First-principles data

Calculations on tetragonal intermetallic LuAu₄ (I4/mmm) with optB86b-vdW (remark: doubtful: it includes the strain energy of another functional's geometry) yield a formation enthalpy of -0.5 eV per atom.

Calculations on trigonal intermetallic RuPt (P3̄m1) with DFT (PBEsol) yield a formation enthalpy of 0.0 eV per atom.

Calculations on Ga3AlPAs3 (Pmm2) with r2SCAN+D3(BJ) (remark: doubtful: it includes the strain energy of another functional's geometry) yield a formation enthalpy of -0.5 eV per atom.

With DFT (PBEsol), we obtain for rhombohedral CaBa₂B₂O₆ (R3̄m) a formation enthalpy of -3.0 eV per atom.

Calculations on tetragonal ruthenium nickel silicide RuNi₂Si₃ (P4/mmm) with MACE-MPA-0 (machine-learned potential) yield a formation enthalpy of -0.4 eV per atom.

With DFT (PBEsol), we obtain for monoclinic Sc₆Si₂GeSe₃ (C2/m) a formation enthalpy of -1.3 eV per atom.

With SevenNet-0+D3(BJ) (machine-learned potential), we obtain for monoclinic rhodium aluminum bromide RhAlBr₆ (C2) a formation enthalpy of -1.0 eV per atom.

With MS1, we obtain for Na2Al2Po3Te (Fmm2) a formation enthalpy of -0.5 eV per atom.

Calculations on W2MoAl (P42/mmc) with TM yield a formation enthalpy of -0.1 eV per atom.

Calculations on CdZnTe2 (P3m1) with rVV10 yield a formation enthalpy of -0.2 eV per atom.

Calculations on orthorhombic scandium gallium nitride Sc₂GaN₃ (Pmmn) with r2SCAN meta-GGA yield a formation enthalpy of -1.5 eV per atom.

Calculations on orthorhombic AuBO₂ (Fmmm) with MACE-MPA-0 (machine-learned potential) yield a formation enthalpy of -1.4 eV per atom.

With HSE06 hybrid DFT, we obtain for TiTa2 (I4/mmm) (remark: doubtful: it relaxed to a cell whose proportions differ from the given one's by over 8%) a formation enthalpy of 0.1 eV per atom.

Calculations on monoclinic ordered In₀.₅Ga₂.₅Te₂ (Cm) with MACE-MPA-0 (machine-learned potential) yield a formation enthalpy of -0.2 eV per atom.

With HSE06 hybrid DFT, we obtain for AgBO2 (C2/m) a formation enthalpy of -1.6 eV per atom.

With SevenNet-l3i5 (machine-learned potential), we obtain for monoclinic intermetallic Mg₈NiRh₃ (C2/m) a formation enthalpy of -0.4 eV per atom.

Calculations on monoclinic SnSSe (P2₁/m) with r2SCAN meta-GGA (remark: doubtful: it includes the strain energy of another functional's geometry) yield a formation enthalpy of -0.5 eV per atom.

With r2SCAN+SOC, we obtain for tetragonal lanthanum copper mercury silicide LaCu₂HgSi (I4mm) a formation enthalpy of -0.4 eV per atom.

Calculations on LiH3S2 (C2/m) with PBEsol+D3 yield a formation enthalpy of -0.6 eV per atom.

Calculations on cubic intermetallic NbPtNi₄ (F4̄3m) with PET-OMat-S (machine-learned potential) yield a formation enthalpy of -0.3 eV per atom.

With PET-OMAD-S (machine-learned potential), we obtain for trigonal strontium calcium phosphide SrCa₂P₂ (P3̄m1) a formation enthalpy of -1.1 eV per atom.

Calculations on monoclinic Sr₂CN₂I₂ (C2/m) with PET-OMAD-S (machine-learned potential) yield a formation enthalpy of -1.3 eV per atom.

Calculations on tetragonal intermetallic PdPb₂ (I4/mcm) with r2SCAN meta-GGA yield a formation enthalpy of -0.2 eV per atom.

With HSE06 hybrid DFT, we obtain for tetragonal barium platinum telluride BaPtTe (I4₁md) a formation enthalpy of -1.3 eV per atom.

Calculations on tetragonal intermetallic Sc₃MgIn₂ (P4/mmm) with DFT (PBEsol) yield a formation enthalpy of -0.4 eV per atom.

Calculations on monoclinic NiIn₂S₄ (nickel indium sulfide) (C2/m) with DFT-LDA (remark: doubtful: it includes the strain energy of another functional's geometry) yield a formation enthalpy of -0.5 eV per atom.

With vdW-DF2, we obtain for rhombohedral BaSnF₆ (barium hexafluorostannate) (R3̄m) a formation enthalpy of -3.3 eV per atom.

Calculations on triclinic ordered BaTe₀.₅SeS₀.₅ (P1) with mBEEF yield a formation enthalpy of -1.6 eV per atom.

Calculations on elpasolite Cs2KScCl6 (Fm-3m) with DFT (PBEsol) yield a formation enthalpy of -2.2 eV per atom.

With SOGGA, we obtain for Ba3Mg5Ge4 (P-43m) (remark: doubtful: it includes the strain energy of another functional's geometry) a formation enthalpy of -0.3 eV per atom.

Calculations on orthorhombic intermetallic Y₂Pt₂Au (Immm) with HSE06 hybrid DFT yield a formation enthalpy of -1.2 eV per atom.

Calculations on SrMgCo2Si2 (P-3m1) with PET-OMat-S (machine-learned potential) yield a formation enthalpy of -0.4 eV per atom.